formula  space group  method  calculated direct gap E_g^dir [eV]
PuI3  R-3  HSE06 hybrid DFT  2.73
NaAgIrCl6  P-31c  HSE06 hybrid DFT  0.85